First-principles data

[r2SCAN+rVV10] Rb2CuHgCl6 (I4/mmm): ΔE to next VB (same spin) = 0.53 eV
[r2SCAN+U+rVV10] triclinic CuFeBr2Cl2 (P1): ΔE to next VB (same spin) = 0.01 eV
[DFT (r2SCAN)] monoclinic Tl2MgNp3O12 (C2/m): ΔE to next VB (same spin) = 0.38 eV, absolute energy difference between the majority- and minority-spin VBMs = 0.29 eV
[r2SCAN+U+rVV10] cubic Fr2WBr6 (Fm-3m): ΔE to next VB (same spin) = 0.02 eV
[r2SCAN+rVV10] Li2ReCl6 (R-3): ΔE to next VB (same spin) = 0.09 eV
[r2SCAN+U] Rb2MnU3O12 (R-3m): ΔE to next VB (same spin) = 0.00 eV
[r2SCAN+rVV10] cubic Rb2AgCmBr6 (Fm-3m): ΔE to next VB (same spin) = 0.00 eV
[DFT (r2SCAN)] orthorhombic GdCrON (Pca2_1): ΔE to next VB (same spin) = 0.00 eV